DFT results

Formula, System, Functional, Length of the new Mn-O bond in the product [Å]
α-cristobalite SiO2(101) surface with a single-silanol density of 4.9 nm⁻², "reaction O-H* + MnCp2 → O-Mn(C5H5)* + CpH (first ligand exchange), in-plane supercell area 1.63 nm²", r2SCAN+rVV10, 1.90